First-principles data

compound, space group, case, functional, remark, result
orthorhombic molybdenum mononitride, "Pnma, No. 62", "niobium interstitial migration, axes b < c < a", optB86b-vdW on r2SCAN geometries, "not checked against measurements; the perfect host can distort, which makes this less sure", "migration barrier Em (∥ [010]) 2.58 eV; activation energy for migration in three dimensions 2.67 eV; formation energy of the highest transition state for Nb migration, referenced to bulk Nb 9.45 eV; ΔE (true interstitial − most stable form, on a host atom's site) 1.62 eV; direct interstitial hopping barrier (no intermediate substitutional configuration) 1.85 eV"
orthorhombic molybdenum hemicarbide, "Pbcn, No. 60", "vacancy-mediated lanthanum diffusion, on the Mo site, paired with a V_Mo, axes a < c < b", optB86b-vdW on r2SCAN geometries, not checked against measurements; activation energies built on it missed their lab check, "migration barrier Em (∥ [201̄]) 4.76 eV; upper limit on the migration energy for diffusion in all three dimensions 4.90 eV; peak energy of the highest impurity–vacancy exchange step, measured from the most strongly bound impurity–vacancy pair 3.84 eV"
trigonal Al₃Ni₂, "P3̄m1, No. 164", "vacancy-mediated ruthenium diffusion, substitutional on the Al site, paired with V_Al", PBEsol on r2SCAN geometries, not checked against measurements; activation energies built on it missed their lab check, "migration barrier within the (001) plane 1.44 eV; upper limit on the migration energy for diffusion in all three dimensions 1.57 eV; peak energy of the highest impurity–vacancy exchange step, measured from the most strongly bound impurity–vacancy pair 1.44 eV"
HfB2, P6/mmm, Sn migration by the interstitial mechanism, PBEsol on r2SCAN geometries, not checked against measurements, "migration barrier within the (001) plane 3.43 eV; upper limit on the migration energy for diffusion in all three dimensions 6.11 eV; ΔE (true interstitial − most stable form, on a host atom's site) 5.17 eV; direct interstitial hopping barrier (no intermediate substitutional configuration) 0.94 eV"
fcc nickel, -, "migration of the Ti_{Ni}–V_{Ni} pair, path: the lowest for long-range travel", RPBE, -, migration barrier Em 1.04 eV
hexagonal hafnium metal, "P6₃/mmc, No. 194", lithium interstitial migration, RPBE on r2SCAN geometries, not checked against measurements; activation energies built on it missed their lab check, migration barrier Em (∥ [001]) 0.17 eV; activation energy for migration in three dimensions 0.63 eV
tetragonal iridium(IV) oxide, "P4₂/mnm, No. 136", "vacancy-mediated palladium diffusion, substitutional on the Ir site, paired with V_Ir", RPBE on r2SCAN geometries, not checked against measurements; a structure wasn't relaxed in its final electronic state; activation energies built on it missed their lab check, "migration barrier Em (∥ [110]) 3.88 eV; upper limit on the migration energy for diffusion in all three dimensions 3.91 eV; peak energy of the highest impurity–vacancy exchange step, measured from the most strongly bound impurity–vacancy pair 2.73 eV"
hexagonal zirconium boride, "P6/mmm, No. 191", "vacancy-mediated iron diffusion, substitutional on the Zr site, paired with V_Zr", r2SCAN meta-GGA, not checked against measurements; activation energies built on it missed their lab check, "migration barrier within the (001) plane 4.69 eV; upper limit on the migration energy for diffusion in all three dimensions 7.32 eV; peak energy of the highest impurity–vacancy exchange step, measured from the most strongly bound impurity–vacancy pair 2.02 eV"